{"formula": "(100)-oriented Ba3NF3 surface", "sg": "P21/m", "case": "F-terminated, with Ba beneath, from the bulk band edges", "xc": "r²SCAN", "ionization potential [eV]": 2.31}
{"formula": "(110)-oriented Nb2CaO4 surface", "sg": "Pbcm", "case": "terminated by 2 Nb, with 4 O and Ca beneath, from the bulk band edges", "xc": "r²SCAN", "ionization potential [eV]": 3.66}
{"formula": "(101)-oriented AlMg2AgS4 surface", "sg": "I-42m", "case": "terminated by half a layer of Ag, with S beneath, from the bulk band edges", "xc": "r²SCAN", "ionization potential [eV]": 6.18}
{"formula": "(100)-oriented fluoro-tremolite Mg5Ca2Si8O22F2 surface", "case": "terminated by 2 O, with 5 O, 4 Si and 4 O beneath, from the bulk band edges", "xc": "HSE", "ionization potential [eV]": 10.35}
{"formula": "(100)-oriented MgCs2Cl4 surface", "sg": "Pnma", "case": "Cs-terminated, with 2 Cl, Cl, Mg and Cs beneath, from the bulk band edges", "xc": "r²SCAN+rVV10", "ionization potential [eV]": 7.26}
{"formula": "(01-12)-oriented GaZr2P3O12 surface", "sg": "R-3c", "case": "terminated by half a layer of GaO2, with PO2 beneath, from the bulk band edges", "xc": "r²SCAN", "ionization potential [eV]": 7.60}
{"formula": "InAlN2", "sg": "Pna21", "case": "(100) surface, ending in InN over Al, from the bulk band edges", "xc": "HSE", "ionization potential [eV]": 6.25}
{"formula": "(110)-oriented AlCs3Ge2O7 surface", "sg": "C2/c", "case": "terminated by half a layer of Cs4O2, with Ge beneath, from the bulk band edges", "xc": "HSE", "ionization potential [eV]": 5.27}
{"formula": "(0001)-oriented BaZnCO3F2 surface", "sg": "P63/m", "case": "F-terminated, with Ba beneath, from the bulk band edges", "xc": "r²SCAN", "ionization potential [eV]": 6.08}
{"formula": "(001)-oriented Ni2BaS4 surface", "sg": "P21/m", "case": "terminated by half a layer of BaS, with BaS beneath, from the bulk band edges", "xc": "r²SCAN", "ionization potential [eV]": 3.93}
{"formula": "(10-10)-oriented BaGe4O9 surface", "sg": "P321", "case": "O-terminated, with O and BaGe2O beneath, from the bulk band edges", "xc": "r²SCAN", "ionization potential [eV]": 8.33}
{"formula": "(110)-oriented chalcopyrite-ordered In0.5Ga0.5As surface", "case": "As-terminated, with InGa beneath, from the bulk band edges", "xc": "HSE", "ionization potential [eV]": 5.25}